With RPBE, we obtain for regular gallium-oxygen bond near the interface of amorphous Al₂O₃ on amorphous In₃GaZn₂O₈ (0.4 Å into the amorphous Al2O3 from interface 1, total charge 0, reaction: Ga-O + NH3 → Ga-NH2 + H-O) (remark: one path at one site in one model; a doubtful saddle; no saddle lies above both ends; not checked against measurements) an energy at the top of the minimum-energy path relative to the unreacted neutral site and isolated NH₃ of 2.86 eV. With r2SCAN+rVV10, we obtain for an ordinary Si-Si bond close to the interface of SiO₂ with Si₀.₇₅Ge₀.₂₅(001) coherently strained to Si (1.6 Å into the Si0.75Ge0.25 from interface 1, total charge 0, reaction: Si-Si + NH3 → Si-NH2 + H-Si) (remark: one path at one site in one model; not checked against measurements) an energy at the top of the minimum-energy path relative to the unreacted neutral site and isolated NH₃ of 2.46 eV and an E_FS − E(site⁰) − E(NH₃, gas) of 0.77 eV. With DFT-r2SCAN, we obtain for regular zinc-oxygen bond near the interface of amorphous SiO₂ on amorphous InGaZnO₄ (0.6 Å into the amorphous SiO2 from interface 1, total charge 0, reaction: among the atoms of Zn-O + NH3, a step that breaks In-O, In-O, Zn-O, Zn-O, Zn-O, Si-N and N-H and forms In-O, Zn-N, Zn-O, Zn-N and O-H) (remark: one path at one site in one model; a more direct path may be much lower; may include a change elsewhere in the stack; not checked against measurements) an energy at the top of the minimum-energy path relative to the unreacted neutral site and isolated NH₃ of 3.41 eV.